Simulation summary

compound  system  functional  remark  reacting C-H distance at the transition state [Å]  reacting H-Cu distance at the transition state [Å]  reacting C-Cu distance at the transition state [Å]
bare Cu(111) slab  reaction HfCp(NMe2)3 → C11H22HfN3* + H* (by C-H scission; HfCp(NMe2)3 = (cyclopentadienyl)tris(dimethylamido)hafnium) at a full inhibitor layer of ethanol (bound by EtOH → C2H5O* + ½ H2; 4.7 per nm²), less one molecule per cell,, 1.48 nm² cell  r2SCAN+rVV10  the inhibitors move aside, over an unknown barrier  2.15  1.70  2.52